First-principles data

Crystal, System, Functional, Remark, In 3d BE shift vs. mean In BE of the defect-free film [eV]
non-crystalline In-Zn oxide of metal composition In:Zn = 1:3, "In atom (with a share of the trapped electrons; neighbours O at 2.19, 2.23, 2.28, 2.35 and 2.39 Å; nearest metal Zn at 2.67 Å; 1.93 Å from the defect) at an O vacancy holding one H (charge -1; as H on metal; the missing O was bonded to 2 In and 2 Zn; nearest metals Zn at 1.9 Å, In at 1.9 Å, Zn at 2.1 Å, In at 2.4 Å and Zn at 2.7 Å)", LAK ΔSCF on r2SCAN geometries, "not checked against measurements; a learned potential made the glass; it may ionize in a larger cell; metals trap two of the electrons, and in HSE06 such forms are almost never as stable as charge +1; without the cell's charged background, about 0.2 eV higher per unit of positive charge", -0.41
a-InGaZnO (In:Ga:Zn = 4:1:1), "In atom (neighbours O at 2.07, 2.08, 2.17, 2.17 and 2.44 Å; nearest metal Ga at 3.00 Å), pristine, quenched model 6", HSE06 ΔSCF on r2SCAN geometries, not checked against measurements; a learned potential made the glass, 0.37
non-crystalline In-Zn oxide of metal composition In:Zn = 2:1, "In atom (neighbours O at 2.05, 2.07, 2.09, 2.18 and 2.24 Å; nearest metal Zn at 2.90 Å; 2.28 Å from the defect) at an O vacancy (charge +2; the missing O was bonded to 4 In; nearest metals In at 2.1 Å, In at 2.3 Å, In at 2.5 Å, In at 2.6 Å and In at 3.3 Å)", HSE06 ΔSCF on r2SCAN geometries, "not checked against measurements; a learned potential made the glass; without the cell's charged background, about 0.2 eV higher per unit of positive charge", -0.08
In2O3 in the amorphous state, "In atom (with a share of the trapped electrons; neighbours O at 2.07, 2.11, 2.26 and 2.28 Å; nearest metal In at 3.14 Å; 1.95 Å from the defect) at an O vacancy (charge 0; the missing O was bonded to 4 In; nearest metals In at 2.0 Å, In at 2.2 Å, In at 2.5 Å, In at 2.5 Å and In at 3.4 Å)", HSE06 ΔSCF on r2SCAN geometries, not checked against measurements; a learned potential made the glass; it may ionize in a larger cell, -0.72
melt-quenched amorphous InGaZnO4 (quench rate 3 K/ps), "In atom (with a share of the trapped electrons; neighbours O at 2.26, 2.32, 2.33 and 2.51 Å; nearest metal Zn at 2.93 Å; 1.63 Å from the defect) at an O vacancy (charge 0; the missing O was bonded to 1 In, 1 Ga and 1 Zn; nearest metals Zn at 1.5 Å, In at 1.6 Å, Ga at 2.6 Å, Ga at 3.3 Å and In at 3.7 Å)", HSE06 ΔSCF on r2SCAN geometries, not checked against measurements; a learned potential made the glass, -0.38
a-InGaZnO (In:Ga:Zn = 4:2:3), "In atom (neighbours O at 2.05, 2.06, 2.07, 2.09 and 2.52 Å; nearest metal Zn at 3.18 Å; 2.58 Å from the defect) at interstitial H (charge +1; as a hydroxyl; nearest metals In at 2.6 Å, In at 2.7 Å, In at 2.8 Å, In at 2.9 Å and Ga at 3.1 Å)", r2SCAN ΔSCF, "not checked against measurements; a learned potential made the glass; without the cell's charged background, about 0.2 eV higher per unit of positive charge", 0.29
non-crystalline In-Ga oxide of metal composition In:Ga = 1:2, "In atom (with a share of the trapped electrons; neighbours O at 2.09, 2.22, 2.28 and 2.32 Å; nearest metal In at 2.69 Å; 5.01 Å from the defect) at interstitial H (charge -1; as a hydroxyl; nearest metals Ga at 2.4 Å, Ga at 2.6 Å, In at 2.7 Å, Ga at 2.9 Å and In at 2.9 Å)", LAK ΔSCF on r2SCAN geometries, "not checked against measurements; a learned potential made the glass; metals trap two of the electrons, and in HSE06 such forms are almost never as stable as charge +1; includes a lasting rearrangement of the glass; without the cell's charged background, about 0.2 eV higher per unit of positive charge", -0.33
non-crystalline In-Ga oxide of metal composition In:Ga = 1:1, "In atom (neighbours O at 2.05, 2.14, 2.20 and 2.42 Å; H at 1.74 Å; nearest metal Ga at 3.24 Å; 1.74 Å from the defect) at an O vacancy with one H 2.1 Å away (charge -1; as H on metal; the missing O was bonded to 2 In and 1 Ga; the metals nearest to the vacant site are Ga at 1.6 Å, In at 2.0 Å, In at 2.2 Å, In at 3.7 Å and Ga at 3.7 Å)", HSE06 ΔSCF on r2SCAN geometries, "not checked against measurements; a learned potential made the glass; it may ionize in a larger cell; metals trap two of the electrons, and in HSE06 such forms are almost never as stable as charge +1; without the cell's charged background, about 0.2 eV higher per unit of positive charge", -0.14
a-InGaZnO (In:Ga:Zn = 5:1:6), "In atom (neighbours O at 2.12, 2.12, 2.20, 2.23, 2.27 and 2.30 Å; nearest metal Zn at 2.83 Å), pristine, quenched model 5", r2SCAN ΔSCF, not checked against measurements; a learned potential made the glass, -0.15
a-InGaZnO (In:Ga:Zn = 3:1:1), "In atom (with a share of the trapped electrons; neighbours O at 2.14, 2.15, 2.16 and 2.25 Å; nearest metal Zn at 2.55 Å; 2.93 Å from the defect) at interstitial H (charge -1; as a hydroxyl; nearest metals Ga at 2.5 Å, In at 2.7 Å, Ga at 2.7 Å, In at 2.9 Å and Ga at 3.1 Å)", r2SCAN ΔSCF, "not checked against measurements; a learned potential made the glass; it may ionize in a larger cell; metals trap two of the electrons, and in HSE06 such forms are almost never as stable as charge +1; includes a lasting rearrangement of the glass; without the cell's charged background, about 0.2 eV higher per unit of positive charge", -0.48
amorphous In-Zn oxide (In:Zn = 5:1), "In atom (with a share of the trapped electrons; neighbours O at 2.14, 2.25, 2.26 and 2.27 Å; nearest metal In at 3.03 Å; 3.35 Å from the defect) at interstitial H (charge -1; as a hydroxyl; nearest metals Zn at 2.5 Å, In at 2.6 Å, In at 2.6 Å, In at 2.7 Å and In at 3.1 Å)", LAK ΔSCF on r2SCAN geometries, "not checked against measurements; a learned potential made the glass; it may ionize in a larger cell; metals trap two of the electrons, and in HSE06 such forms are almost never as stable as charge +1; includes a lasting rearrangement of the glass; without the cell's charged background, about 0.2 eV higher per unit of positive charge", -0.52
non-crystalline In-Zn oxide of metal composition In:Zn = 1:1, "In atom (neighbours O at 2.12, 2.15, 2.15, 2.17 and 2.19 Å; nearest metal Zn at 3.26 Å), pristine, quenched model 7", LAK ΔSCF on r2SCAN geometries, not checked against measurements; a learned potential made the glass, -0.15
a-InGaZnO (In:Ga:Zn = 3:1:2), "In atom (neighbours O at 2.06, 2.06, 2.11, 2.22 and 2.25 Å; nearest metal Zn at 3.11 Å; 2.53 Å from the defect) at interstitial H (charge +1; as a hydroxyl; nearest metals Zn at 2.5 Å, In at 2.5 Å, In at 2.8 Å, In at 2.9 Å and Ga at 2.9 Å)", LAK ΔSCF on r2SCAN geometries, "not checked against measurements; a learned potential made the glass; without the cell's charged background, about 0.2 eV higher per unit of positive charge", 0.61